{"formula": "Bi1 Ga1 Te2", "sg": "R-3m, #166", "xc": "GAM", "E_form [eV atom⁻¹]": -0.2}
{"formula": "B2 Hf3 N1", "sg": "P-3m1, #164", "case": "+2.4% [0001] uniaxial strain, lateral dimensions fixed", "xc": "AM05", "electronic density of states near the Fermi level (within about 0.2 eV) [states/eV per atom]": 0.334}
{"formula": "Zr2Si", "sg": "P4/nmm", "observed": "Zr2Si (tetragonal, I4/mcm): band gap = 0 eV (metallic, no gap)", "xc": "HSE06", "calculated energy band gap [eV]": 0.0}
{"formula": "Cr3 Sb2 V3", "sg": "R32, #155", "xc": "SevenNet-l3i5 (machine-learned potential)", "atomic volume [Å3/atom]": 14}
{"formula": "ε-dititanium nitride", "case": "-2.4% isotropic strain within the (100) plane", "observed": "unstrained Ti2N (P42/mnm): density = 4.913 g/cm³ (X-ray density); unstrained Ti2N (rutile, P42/mnm): a = 4.945, c = 3.034 Å", "xc": "r2SCAN", "unit-cell edge length c [Å]": 2.950, "ρ_calc [g/cc]": 5.067, "mean distance to the closest neighbouring atom [Å]": 2.046, "d_min(N–first shell) [Å]": 2.046, "longest N–neighbour distance in the first coordination sphere [Å]": 2.084, "lattice strain perpendicular to the (100) planes [%]": 2.552}
{"formula": "Al3 O2 S1 Y9", "sg": "P-3m1, #164", "case": "+1.5% [0001] uniaxial strain, lateral dimensions fixed", "xc": "PET-OMat-S (machine-learned potential)", "ΔE vs. the undeformed cell [meV per atom]": 1.852, "σ_uniaxial (tensile > 0) [GPa]": 1.695}
{"formula": "Ga1 Se2", "sg": "P1, #1", "case": "uniaxially strained by +0.8% along [100]", "xc": "PBEsol", "hole effective mass (harmonic mean over directions) [m₀]": 1.973, "ΔE vs. the undeformed cell [meV per atom]": 0.269, "σ_uniaxial (tensile > 0) [GPa]": 0.584}
{"formula": "mercurous sulfate (Hg2SO4)", "sg": "P2/c, #13", "observed": "formation enthalpy = -1.1 eV/atom (monoclinic, 298 K)", "xc": "MACE-MPA-0+D3(BJ) (machine-learned potential)", "E_form [eV atom⁻¹]": -1.2}